Relaxed structures from a DFT study of S on P's site at the In core of the 90° Shockley partial in InP (F-43m)

They can include metastable forms and reference structures, such as a clean host or a free molecule. Learned potentials proposed many of the starting structures, and made any amorphous part.

The defect in the dipole's cell (In288P287S, charge +1), relaxed in r2SCAN:
576
Lattice="20.4103 -20.5032 0.021 22.9027 20.5032 -0.0398 0 0 16.707" pbc="T T T"
P 11.416 -10.665 0.021
P 21.138 -7.263 0.002
P 28.303 -7.269 0.001
In 8.946 -6.375 0.01
In 23.548 -6.401 0
In 30.701 -6.433 0.023
P 30.781 -3.866 0.009
P 37.691 -3.929 -0.002
P 8.845 -3.819 0.005
P 23.696 -3.839 -0.005
In 3.956 -2.98 0.002
In 18.935 -2.987 -0.002
P 19.361 -0.452 -0.005
In 1.1 0.428 -0.001
In 8.166 0.418 0.021
P 36.877 2.938 -0.008
P 22.074 2.99 -0.011
In 17.39 3.911 -0.009
In 24.492 3.866 -0.013
P 17.444 6.449 0.003
P 24.6 6.421 -0.006
P 31.884 6.362 0.038
In 19.837 7.286 -0.006
In 27.021 7.266 -0.001
In 34.307 7.253 -0.007
P 12.647 9.794 -0.015
P 19.841 9.835 0.003
P 27.052 9.827 -0.007
In 15.042 10.628 0.031
In 22.237 10.695 -0.01
In 29.471 10.682 0.006
P 29.437 13.245 -0.017
P 22.181 13.252 -0.016
In 17.39 14.026 -0.004
In 24.584 14.104 -0.023
In 19.636 17.495 -0.033
P 3.526 -0.442 0.06
In 31.868 3.782 0.113
P 15.004 13.176 0.088
In 14.634 0.607 0.178
In 33.183 -3.088 0.288
P 33.931 -0.616 0.902
In 12.106 0.655 1.323
P 36.004 -0.628 1.742
P 12.748 -3.692 1.928
In 12.668 -6.294 2.034
P 30.051 -0.499 2.006
In 25.391 0.446 1.99
In 40.844 0.45 2.038
P 11.425 3.027 2.025
In 6.755 3.892 2.034
In 13.779 3.96 2.033
In 9.063 7.277 2.029
In 23.221 17.512 2.048
P 22.838 20.058 2.045
P 17.622 -17.505 2.088
In 20.033 -16.647 2.093
P 19.911 -14.093 2.092
P 27.083 -14.066 2.069
In 15.029 -13.264 2.097
In 22.317 -13.241 2.09
P 15.036 -10.683 2.093
P 22.285 -10.684 2.087
P 29.449 -10.685 2.077
In 31.857 -9.9 2.087
In 10.215 -9.764 2.115
In 17.465 -9.826 2.094
In 24.685 -9.823 2.088
P 31.843 -7.362 2.093
P 17.519 -7.258 2.098
P 24.721 -7.268 2.086
P 10.229 -7.173 2.1
In 19.947 -6.407 2.092
In 27.121 -6.425 2.085
P 27.227 -3.866 2.075
P 5.214 -3.82 2.103
P 20.102 -3.845 2.096
In 36.512 -3.142 2.102
In 22.529 -2.969 2.079
In 29.623 -3.04 2.094
In 7.631 -2.922 2.119
In 15.291 -2.946 2.065
P 15.907 -0.452 2.126
P 22.948 -0.428 2.059
In 4.762 0.434 2.127
In 18.294 0.432 2.114
P 4.391 2.979 2.071
P 18.509 2.986 2.082
P 25.711 2.993 2.062
In 35.544 3.722 2.079
In 28.166 3.826 2.072
In 20.907 3.858 2.083
P 35.507 6.32 2.068
P 21.006 6.413 2.085
P 28.244 6.393 2.081
P 13.839 6.485 2.078
In 30.677 7.24 2.131
In 16.248 7.268 2.091
In 23.407 7.282 2.084
P 16.244 9.811 2.115
P 23.436 9.84 2.082
P 30.706 9.823 2.095
In 18.636 10.664 2.093
In 25.846 10.697 2.08
P 18.583 13.216 2.094
P 25.808 13.259 2.07
In 20.969 14.087 2.075
In 28.222 14.123 2.073
P 20.834 16.642 2.057
In 34.224 -6.54 2.222
P 7.22 -0.386 2.229
P 33.034 2.885 2.25
P 34.164 -4.002 2.41
In 32.353 0.416 2.652
S 12.361 -0.437 3.848
In 28.831 0.428 4.038
In 37.082 0.428 3.991
In 11.608 -2.979 4.093
P 26.447 -0.441 4.129
P 39.561 -0.437 4.055
P 14.918 3.016 4.117
P 36.848 2.972 4.149
P 7.886 3.094 4.144
In 39.287 3.841 4.13
In 10.269 3.941 4.129
P 10.259 6.476 4.12
P 24.434 16.649 4.14
In 19.635 17.527 4.133
P 21.226 -17.518 4.18
In 23.624 -16.658 4.183
P 16.275 -14.102 4.179
P 23.505 -14.105 4.179
In 25.899 -13.252 4.173
In 18.696 -13.247 4.178
P 11.42 -10.677 4.194
P 18.677 -10.686 4.177
P 25.854 -10.701 4.174
In 28.25 -9.875 4.169
In 13.833 -9.767 4.172
In 21.091 -9.833 4.176
P 21.141 -7.273 4.175
P 28.248 -7.334 4.174
P 13.86 -7.177 4.151
In 30.66 -6.594 4.187
In 16.316 -6.373 4.183
In 23.547 -6.405 4.172
In 9.023 -6.252 4.192
P 30.64 -4.071 4.166
P 37.701 -3.903 4.204
P 16.441 -3.806 4.192
P 23.688 -3.849 4.167
P 9.041 -3.63 4.194
In 3.933 -2.99 4.183
In 18.912 -2.968 4.179
In 26.093 -2.988 4.162
P 3.535 -0.448 4.175
P 19.363 -0.434 4.24
In 1.129 0.435 4.151
In 21.798 0.439 4.178
In 14.794 0.47 4.191
P 29.358 2.948 4.183
P 22.09 2.989 4.165
In 17.328 3.846 4.162
In 24.509 3.858 4.154
P 17.409 6.399 4.18
P 24.617 6.421 4.164
P 31.88 6.353 4.243
In 34.31 7.237 4.163
In 12.654 7.293 4.169
In 19.808 7.255 4.173
In 27.037 7.282 4.166
P 12.64 9.829 4.175
P 19.828 9.809 4.177
P 27.079 9.851 4.164
In 15.05 10.616 4.211
In 22.223 10.679 4.17
In 29.501 10.731 4.174
P 22.173 13.236 4.163
P 29.503 13.315 4.157
In 17.392 14.044 4.188
In 24.574 14.093 4.157
In 8.336 0.573 4.338
In 31.851 3.773 4.332
P 15.025 13.154 4.265
In 32.926 -3.126 4.489
P 32.252 -0.636 5.128
In 10.793 0.577 5.664
P 30.174 -0.633 5.949
P 36.12 -0.502 6.136
In 40.815 0.434 6.146
In 29.583 -3.127 6.239
In 25.363 0.46 6.246
P 11.452 3.011 6.171
In 20.895 3.844 6.249
In 13.831 3.873 6.242
In 28.131 3.856 6.244
P 13.835 6.421 6.241
In 9.066 7.274 6.223
P 25.801 13.244 6.242
In 20.97 14.095 6.248
In 28.214 14.104 6.242
P 20.831 16.654 6.224
In 23.219 17.523 6.226
P 22.847 20.073 6.193
P 17.599 -17.516 6.261
In 20.017 -16.66 6.266
P 19.901 -14.103 6.27
P 27.084 -14.072 6.272
In 22.309 -13.251 6.268
In 15.071 -13.22 6.268
P 15.052 -10.652 6.255
P 22.277 -10.693 6.267
P 29.45 -10.684 6.26
In 31.852 -9.877 6.289
In 10.216 -9.769 6.281
In 17.48 -9.816 6.264
In 24.676 -9.832 6.26
P 17.531 -7.255 6.258
P 24.707 -7.278 6.263
P 31.843 -7.338 6.299
P 10.229 -7.177 6.278
In 27.109 -6.453 6.265
In 19.957 -6.406 6.262
In 12.667 -6.301 6.261
P 20.109 -3.85 6.257
P 27.191 -3.899 6.262
P 5.198 -3.844 6.262
P 12.74 -3.697 6.275
In 22.534 -2.978 6.258
In 36.504 -3.049 6.275
In 7.603 -2.919 6.277
In 15.258 -2.915 6.294
P 7.007 -0.425 6.304
P 22.956 -0.439 6.262
In 4.628 0.428 6.291
In 18.119 0.438 6.309
P 4.382 2.983 6.255
P 18.484 2.981 6.255
P 25.692 3.004 6.254
In 35.637 3.845 6.278
In 6.755 3.883 6.259
P 21.001 6.403 6.258
P 28.234 6.416 6.262
P 35.556 6.406 6.253
In 16.233 7.25 6.273
In 23.405 7.269 6.251
In 30.664 7.267 6.307
P 16.241 9.797 6.298
P 23.434 9.828 6.255
P 30.701 9.842 6.27
In 18.634 10.65 6.266
In 25.844 10.683 6.252
P 18.591 13.201 6.266
In 34.235 -6.53 6.368
P 15.636 -0.372 6.416
P 33.218 2.941 6.431
P 34.189 -3.986 6.486
In 33.842 0.465 6.823
P 10.583 -0.447 8.04
In 29.131 0.436 8.191
In 37.358 0.405 8.168
In 25.894 -13.205 8.345
P 25.873 -10.656 8.349
In 13.841 -9.797 8.349
In 28.277 -9.824 8.347
P 13.891 -7.222 8.325
In 16.335 -6.395 8.348
P 16.482 -3.838 8.343
P 23.696 -3.839 8.35
In 18.932 -2.986 8.349
In 26.103 -2.962 8.343
In 11.261 -2.916 8.279
P 19.359 -0.451 8.341
P 39.744 -0.453 8.279
P 26.644 -0.434 8.26
In 21.768 0.443 8.326
P 36.877 2.938 8.345
P 7.938 2.982 8.323
P 22.073 2.99 8.342
P 29.392 2.977 8.311
P 15.012 3.11 8.342
In 10.3 3.883 8.275
In 24.492 3.866 8.34
In 39.29 3.855 8.323
P 10.259 6.43 8.297
P 24.6 6.421 8.347
In 12.655 7.253 8.33
In 19.837 7.287 8.349
In 34.306 7.253 8.346
P 12.647 9.792 8.34
P 27.052 9.827 8.347
In 22.238 10.696 8.344
P 29.437 13.246 8.339
P 22.182 13.253 8.338
In 17.39 14.026 8.349
In 24.586 14.106 8.332
P 24.452 16.662 8.313
In 19.636 17.494 8.321
P 21.218 -17.521 8.356
In 23.614 -16.657 8.361
P 16.278 -14.089 8.361
P 23.51 -14.099 8.356
In 18.7 -13.237 8.36
P 11.416 -10.665 8.375
P 18.674 -10.676 8.358
In 21.09 -9.824 8.356
P 21.138 -7.263 8.356
P 28.303 -7.269 8.355
In 8.946 -6.373 8.371
In 23.548 -6.401 8.354
In 30.701 -6.433 8.377
P 30.781 -3.866 8.363
P 37.691 -3.929 8.352
P 8.846 -3.817 8.37
In 3.959 -2.978 8.36
P 3.539 -0.439 8.412
In 1.109 0.428 8.351
In 8.188 0.411 8.389
In 17.387 3.908 8.352
P 17.444 6.448 8.359
P 31.883 6.362 8.392
In 27.02 7.266 8.353
P 19.842 9.836 8.357
In 15.041 10.628 8.386
In 29.471 10.682 8.361
P 15.004 13.175 8.441
In 31.867 3.782 8.466
In 33.183 -3.088 8.642
In 14.542 0.604 8.564
P 33.931 -0.616 9.255
In 12.057 0.599 9.828
P 36.004 -0.628 10.095
P 12.754 -3.722 10.285
In 25.389 0.446 10.342
P 17.622 -17.504 10.441
In 20.034 -16.647 10.446
P 19.912 -14.093 10.445
P 27.084 -14.062 10.419
In 15.029 -13.263 10.45
In 22.318 -13.241 10.444
P 15.034 -10.682 10.444
P 22.285 -10.684 10.441
P 29.45 -10.687 10.429
In 31.857 -9.899 10.442
In 17.463 -9.823 10.447
In 24.685 -9.824 10.441
P 31.843 -7.362 10.446
P 24.721 -7.268 10.44
In 19.944 -6.405 10.445
In 27.121 -6.426 10.439
In 12.669 -6.302 10.385
P 27.227 -3.867 10.43
P 20.098 -3.844 10.449
In 22.525 -2.968 10.432
In 29.622 -3.04 10.447
In 15.28 -2.927 10.412
P 30.05 -0.499 10.36
P 22.947 -0.428 10.408
In 40.846 0.451 10.39
P 4.393 2.977 10.422
P 11.428 3.039 10.371
P 18.513 2.985 10.437
P 25.71 2.992 10.415
In 35.544 3.722 10.432
In 28.165 3.825 10.425
In 6.754 3.897 10.385
In 13.788 3.948 10.403
In 20.906 3.858 10.437
P 35.507 6.32 10.421
P 21.007 6.413 10.439
P 28.243 6.392 10.435
P 13.843 6.478 10.436
In 9.067 7.274 10.38
In 16.248 7.267 10.448
In 23.408 7.282 10.438
P 23.437 9.841 10.435
P 30.705 9.821 10.449
In 18.636 10.664 10.447
In 25.847 10.698 10.435
P 18.584 13.216 10.447
P 25.81 13.26 10.424
In 20.97 14.087 10.429
In 28.224 14.126 10.43
P 20.835 16.643 10.41
In 23.221 17.512 10.401
P 22.841 20.059 10.395
In 10.213 -9.765 10.469
P 17.516 -7.255 10.45
P 10.229 -7.178 10.455
P 5.219 -3.817 10.459
In 36.512 -3.142 10.455
In 7.639 -2.918 10.496
P 15.913 -0.442 10.468
In 4.781 0.433 10.481
In 18.285 0.43 10.461
In 30.676 7.239 10.485
P 16.246 9.811 10.469
In 34.224 -6.54 10.576
P 7.238 -0.378 10.6
P 33.034 2.885 10.604
P 34.164 -4.002 10.763
In 32.352 0.416 11.005
P 12.324 -0.424 12.212
In 37.083 0.429 12.344
In 11.636 -2.887 12.442
P 39.563 -0.436 12.407
In 28.829 0.428 12.391
P 21.227 -17.518 12.533
In 23.626 -16.659 12.535
P 16.274 -14.1 12.533
P 23.506 -14.106 12.531
In 25.901 -13.251 12.524
In 18.696 -13.245 12.531
P 11.42 -10.68 12.547
P 18.675 -10.684 12.53
P 25.854 -10.7 12.527
In 28.252 -9.878 12.522
In 13.833 -9.769 12.525
In 21.09 -9.831 12.529
P 21.139 -7.272 12.528
P 28.249 -7.336 12.528
P 13.86 -7.183 12.505
In 30.659 -6.594 12.54
In 16.311 -6.367 12.535
In 23.545 -6.405 12.525
In 9.026 -6.241 12.546
P 30.64 -4.07 12.52
P 16.432 -3.803 12.541
P 23.686 -3.848 12.52
In 3.932 -2.99 12.536
In 18.901 -2.967 12.531
In 26.092 -2.988 12.515
P 3.535 -0.447 12.522
P 26.444 -0.44 12.483
In 1.13 0.435 12.501
In 14.718 0.405 12.541
In 21.801 0.438 12.528
P 29.357 2.947 12.536
P 14.928 2.974 12.472
P 22.092 2.989 12.518
P 36.848 2.973 12.502
P 7.876 3.105 12.496
In 17.317 3.836 12.515
In 39.287 3.843 12.483
In 10.265 3.94 12.47
In 24.509 3.858 12.508
P 17.41 6.392 12.533
P 24.618 6.42 12.518
P 10.259 6.479 12.474
In 34.309 7.236 12.516
In 12.654 7.292 12.523
In 19.806 7.253 12.526
In 27.036 7.281 12.519
P 12.641 9.829 12.528
P 19.828 9.807 12.53
P 27.079 9.85 12.517
In 22.223 10.678 12.524
In 29.5 10.731 12.528
P 22.172 13.235 12.516
P 29.507 13.313 12.511
In 17.393 14.045 12.541
In 24.573 14.093 12.51
P 24.433 16.649 12.494
In 19.635 17.527 12.486
P 37.702 -3.903 12.557
P 9.063 -3.633 12.551
P 19.37 -0.436 12.584
P 31.879 6.352 12.596
In 15.05 10.616 12.565
P 15.025 13.155 12.618
In 8.349 0.589 12.732
In 31.85 3.772 12.686
In 32.926 -3.125 12.843
P 32.252 -0.636 13.482
In 10.836 0.587 13.995
P 30.173 -0.633 14.303
P 36.121 -0.501 14.489
In 40.815 0.435 14.498
P 11.434 3.03 14.534
P 22.846 20.074 14.543
P 17.599 -17.515 14.614
In 20.017 -16.66 14.619
P 19.901 -14.102 14.622
P 27.082 -14.066 14.628
In 22.31 -13.251 14.621
In 15.07 -13.218 14.623
P 22.277 -10.692 14.62
P 29.45 -10.685 14.615
P 15.05 -10.65 14.612
In 31.852 -9.876 14.641
In 10.216 -9.771 14.633
In 17.479 -9.814 14.617
In 24.676 -9.833 14.613
P 17.528 -7.253 14.61
P 24.707 -7.279 14.616
P 10.229 -7.182 14.629
In 27.109 -6.454 14.618
In 19.954 -6.405 14.615
In 12.667 -6.304 14.615
P 27.19 -3.9 14.614
P 5.196 -3.847 14.614
P 20.105 -3.848 14.609
P 12.74 -3.718 14.622
In 29.583 -3.127 14.593
In 22.531 -2.977 14.611
In 36.505 -3.049 14.629
In 7.603 -2.925 14.61
P 22.953 -0.438 14.617
In 4.614 0.426 14.646
In 25.361 0.46 14.601
P 4.379 2.983 14.61
P 18.489 2.98 14.607
P 25.692 3.004 14.608
In 20.897 3.844 14.602
In 35.637 3.846 14.632
In 6.75 3.89 14.608
In 13.821 3.862 14.567
In 28.131 3.855 14.598
P 13.837 6.415 14.592
P 21.002 6.403 14.611
P 28.233 6.415 14.616
P 35.556 6.407 14.607
In 16.232 7.249 14.621
In 9.066 7.273 14.575
In 23.406 7.269 14.604
P 23.433 9.828 14.609
P 30.7 9.839 14.623
In 18.634 10.649 14.618
In 25.844 10.682 14.605
P 18.591 13.2 14.619
P 25.8 13.242 14.596
In 20.97 14.095 14.601
In 28.213 14.102 14.592
P 20.83 16.654 14.578
In 23.217 17.523 14.579
P 31.843 -7.337 14.653
In 34.235 -6.529 14.721
In 15.248 -2.921 14.651
P 6.984 -0.436 14.66
In 18.14 0.436 14.654
In 30.664 7.265 14.66
P 16.241 9.796 14.65
P 34.189 -3.986 14.839
P 15.679 -0.386 14.754
P 33.218 2.941 14.785
In 33.842 0.465 15.176
P 10.551 -0.449 16.377
In 29.131 0.436 16.545
In 37.358 0.405 16.522
In 11.257 -2.912 16.598
P 39.744 -0.453 16.632
P 26.644 -0.434 16.614
In 10.291 3.892 16.63
P 21.216 -17.52 16.71
In 23.612 -16.656 16.714
P 16.279 -14.088 16.714
P 23.509 -14.099 16.71
In 18.7 -13.237 16.713
In 25.893 -13.205 16.702
P 18.675 -10.676 16.71
P 25.873 -10.656 16.704
In 13.84 -9.795 16.709
In 21.09 -9.824 16.709
In 28.277 -9.824 16.7
P 13.89 -7.219 16.686
In 16.336 -6.398 16.705
P 16.484 -3.841 16.699
In 26.103 -2.962 16.696
In 21.77 0.442 16.685
P 7.931 2.986 16.675
P 29.393 2.977 16.665
P 15.008 3.122 16.685
In 39.29 3.855 16.677
P 10.257 6.435 16.658
In 12.655 7.255 16.675
P 24.45 16.661 16.667
